First-principles data

ring-C6 adsorbed on Al/Rh-terminated RhAl(110) (ring-C6: a ring of bare carbon atoms) was studied in rev-vdW-DF2 (remark: this method missed its lab check), where its formation energy relative to CH$_4$(g) and H$_2$(g) equals 12.82 eV.